DFT results

r²SCAN+rVV10 gives Al2SiAs2Se2 (P-42m) a shear modulus G of 36 GPa and a tensile modulus of 91 GPa.